Simulation summary

With SevenNet-l3i5 (machine-learned potential), we obtain for Zr3O2 (space group #167) a Hill-averaged shear modulus G_H of 64.17 GPa, an isotropic Young's modulus in the Voigt–Reuss–Hill (VRH) scheme of 176.0 GPa, a stiffness matrix element C11 of 302.0 GPa, a stiffness matrix element C12 of 175.6 GPa, a stiffness matrix element C13 of 188.7 GPa and a stiffness matrix element C33 of 350.7 GPa.

With MACE-MPA-0+D3(BJ) (machine-learned potential), we obtain for NaLiZnO2 (space group C2/m) (remark: doubtful: it relaxed to a cell whose proportions differ from the given one's by over 8%) a Hill-averaged shear modulus G_H of 31.35 GPa, an isotropic Young's modulus in the Voigt–Reuss–Hill (VRH) scheme of 82.69 GPa, a Hill-averaged Poisson ratio of 0.319, a longitudinal sound speed in the polycrystalline material of 5.736 km/s, a transverse acoustic velocity v_T in polycrystalline form of 2.957 km/s and a θ_D from elastic constants of 433.1 K.

With MACE-MPA-0 (machine-learned potential), we obtain for In2RbCsBr4 (space group #5) (remark: doubtful: it relaxed to a cell whose proportions differ from the given one's by over 8%) a Hill-averaged shear modulus G_H of 3.59 GPa, an isotropic Young's modulus in the Voigt–Reuss–Hill (VRH) scheme of 9.44 GPa, a highest Gamma-point phonon wavenumber of the calculated cell of 99.16 cm^-1, an energy relative to the composition-weighted average of CsInBr2 and RbInBr2 in their C2/c forms of 4.010 meV/atom, a Hill-averaged Poisson ratio of 0.316 and a longitudinal sound speed in the polycrystalline material of 1.934 km/s.

With MACE-MPA-0 (machine-learned potential), we obtain for ZnMg5GeO8 (space group #71) a Hill-averaged shear modulus G_H of 84.77 GPa, an isotropic Young's modulus in the Voigt–Reuss–Hill (VRH) scheme of 209.4 GPa, a highest Gamma-point phonon wavenumber of the calculated cell of 566.1 cm^-1, an energy relative to the composition-weighted average of Mg6GeO8 and Zn6GeO8 in their Fm-3m forms of -2.367 meV/atom, a Hill-averaged Poisson ratio of 0.235 and a longitudinal sound speed in the polycrystalline material of 7.667 km/s.

Calculations on Sn4MnTe5 (space group #79) with PET-OMat-S (machine-learned potential) (remark: not the ground state) yield a Hill-averaged shear modulus G_H of 16.97 GPa, an isotropic Young's modulus in the Voigt–Reuss–Hill (VRH) scheme of 43.46 GPa, a stiffness matrix element C11 of 86.87 GPa, a stiffness matrix element C12 of 22.76 GPa, a stiffness matrix element C13 of 9.50 GPa and a stiffness matrix element C33 of 52.88 GPa.

With DFT (PBEsol), we obtain for InCdRbI5Br (space group #1) a Hill-averaged shear modulus G_H of 4.09 GPa, an isotropic Young's modulus in the Voigt–Reuss–Hill (VRH) scheme of 10.92 GPa, a highest Gamma-point phonon wavenumber of the calculated cell of 160.9 cm^-1, an energy relative to the composition-weighted average of RbCdInBr6 and RbCdInI6 in their P312 forms of -1.266 meV/atom, a Hill-averaged Poisson ratio of 0.333 and a longitudinal sound speed in the polycrystalline material of 1.921 km/s.

With rVV10, we obtain for VB2F8 (space group C2/m) a Hill-averaged shear modulus G_H of 8.41 GPa, an isotropic Young's modulus in the Voigt–Reuss–Hill (VRH) scheme of 21.79 GPa, a largest on-site spin moment of 2.416 μB and a Hill-averaged Poisson ratio of 0.296.

With PET-OMat-S (machine-learned potential), we obtain for Hf4Zr2AlAs2 (space group Amm2) a Hill-averaged shear modulus G_H of 53.78 GPa, an isotropic Young's modulus in the Voigt–Reuss–Hill (VRH) scheme of 140.8 GPa, a highest Gamma-point phonon wavenumber of the calculated cell of 427.3 cm^-1, an energy relative to the composition-weighted average of Zr6AlAs2 and Hf6AlAs2 in their P-62m forms of 28.95 meV/atom, a Hill-averaged Poisson ratio of 0.309 and a longitudinal sound speed in the polycrystalline material of 4.429 km/s.

With MACE-MPA-0 (machine-learned potential), we obtain for CsRbNa2Cu2P2 (space group Pm) a Hill-averaged shear modulus G_H of 9.36 GPa, an isotropic Young's modulus in the Voigt–Reuss–Hill (VRH) scheme of 24.35 GPa, a highest Gamma-point phonon wavenumber of the calculated cell of 342.6 cm^-1, an energy relative to the composition-weighted average of CsNaCuP and RbNaCuP in their P21/m forms of 2.736 meV/atom, a Hill-averaged Poisson ratio of 0.301 and a longitudinal sound speed in the polycrystalline material of 3.130 km/s.

With MACE-MPA-0 (machine-learned potential), we obtain for AgCd2GaSe4 (space group I-42m) a Hill-averaged shear modulus G_H of 13.73 GPa, an isotropic Young's modulus in the Voigt–Reuss–Hill (VRH) scheme of 37.13 GPa, a stiffness matrix element C11 of 55.37 GPa, a stiffness matrix element C12 of 37.50 GPa, a stiffness matrix element C13 of 36.45 GPa and a stiffness matrix element C33 of 47.99 GPa.

With PET-MAD-S 1.6 (machine-learned potential), we obtain for Pt5Se2S2 (space group #7) a Hill-averaged shear modulus G_H of 55.97 GPa, an isotropic Young's modulus in the Voigt–Reuss–Hill (VRH) scheme of 148.1 GPa, a highest Gamma-point phonon wavenumber of the calculated cell of 341.8 cm^-1, an energy relative to the composition-weighted average of Pt5Se4 and Pt5S4 in their P21/c forms of 3.473 meV/atom, a Hill-averaged Poisson ratio of 0.323 and a longitudinal sound speed in the polycrystalline material of 4.161 km/s.

With DFT (PBEsol), we obtain for In2SiS (space group #115) a Hill-averaged shear modulus G_H of 23.91 GPa, an isotropic Young's modulus in the Voigt–Reuss–Hill (VRH) scheme of 62.37 GPa, a stiffness matrix element C11 of 95.63 GPa, a stiffness matrix element C12 of 31.71 GPa, a stiffness matrix element C13 of 42.63 GPa and a stiffness matrix element C33 of 60.02 GPa.

Calculations on Co3Fe4 (space group #139) with EAM (force field) yield a Hill-averaged shear modulus G_H of 70.27 GPa, an isotropic Young's modulus in the Voigt–Reuss–Hill (VRH) scheme of 187.1 GPa, a stiffness matrix element C11 of 221.9 GPa, a stiffness matrix element C12 of 166.2 GPa, a stiffness matrix element C13 of 166.3 GPa and a stiffness matrix element C33 of 223.3 GPa.

With MACE-MPA-0 (machine-learned potential), we obtain for Ni2Pt7Cu5W2 (space group #121) a Hill-averaged shear modulus G_H of 76.10 GPa, an isotropic Young's modulus in the Voigt–Reuss–Hill (VRH) scheme of 205.1 GPa, a highest Gamma-point phonon wavenumber of the calculated cell of 218.8 cm^-1, an energy relative to the composition-weighted average of WPt6Ni and WCu6Ni in their P4/mmm forms of -75.44 meV/atom, a Hill-averaged Poisson ratio of 0.347 and a longitudinal sound speed in the polycrystalline material of 4.488 km/s.

Calculations on Zn3MgSe2S2 (space group #35) with r2SCAN meta-GGA yield a Hill-averaged shear modulus G_H of 28.33 GPa, an isotropic Young's modulus in the Voigt–Reuss–Hill (VRH) scheme of 74.49 GPa, a Hill-averaged Poisson ratio of 0.315, a longitudinal sound speed in the polycrystalline material of 4.986 km/s, a transverse acoustic velocity v_T in polycrystalline form of 2.594 km/s and a θ_D from elastic constants of 309.3 K.

With r2SCAN meta-GGA, we obtain for Al2Se2Te (space group #71) a Hill-averaged shear modulus G_H of 36.02 GPa, an isotropic Young's modulus in the Voigt–Reuss–Hill (VRH) scheme of 88.22 GPa, a Hill-averaged Poisson ratio of 0.225, a longitudinal sound speed in the polycrystalline material of 4.647 km/s, a transverse acoustic velocity v_T in polycrystalline form of 2.769 km/s and a θ_D from elastic constants of 316.4 K.